Computed values

Formula; Symmetry; Case; Method; Theoretical band-gap energy [eV]
Ti2N2Se; P63/mmc; on the lattice of Hf2N2Se; HSE06; 0.00
monoclinic ferrocene (C10H10Fe); -; pressure: 3 GPa; evGW0@r2SCAN; 4.97
monoclinic Co6FeHf2; C2/m; +1% biaxial strain parallel to (010); PBEsol+DMFT; 0.00
monoclinic C10H4Cl2N4S4; P21/c; -; LDA; 0.98